| Compound | Symmetry | System | Method | Nearest-neighbor distance averaged over all atoms [Å] | Film thickness measured between the outermost atomic centers [Å] | Shortest interatomic distance [Å] |
|---|---|---|---|---|---|---|
| La2AgSi3 | P-6m2 | (11-20) face, 6.3 Å film | r2SCAN | 2.648 | 4.588 | 2.353 |